{"formula": "amorphous InGaZnO4", "case": "reaction Zn-O + HF → Zn-F + H-O of one molecule with one Zn-O bond, at one 2 Å bond picked for a low transition state, with the attacked Zn bonded to 4 O, and the leaving O to 1 Ga, 2 Zn and 1 In at angles of 111°, 120° and 122° to the bond, before the molecule comes", "xc": "r²SCAN+rVV10", "remark": "a learned potential made the glass", "q_Bader(attacked Zn) [e]": 1.29, "partial charge (Bader) on the leaving O [e]": -1.28}